DFT results

According to RPBE, the (010) surface of Sc3Sb2Se (Immm) has a H adsorption energy (RPBE) of 0.42 eV.
According to RPBE, a (010)-oriented surface of CuBeGaSe₃ (copper beryllium gallium selenide) (Cm) has a H adsorption energy (RPBE) of 0.60 eV.
At the RPBE level, CsCl-type CdGd(110) (Pm3̄m) shows a H adsorption energy (RPBE) of -0.57 eV, a ΔE_OH* (RPBE) of -1.94 eV and an E_ads(H) − E_ads(OH) (RPBE) of 1.37 eV.
According to RPBE, a (111)-oriented surface of GdRu₂B₂ (gadolinium ruthenium boride) (Fddd) has a H adsorption energy (RPBE) of -0.76 eV, a ΔE_CO* (RPBE) of -2.255 eV and an E_ads(H) − E_ads(CO) (RPBE) of 1.50 eV.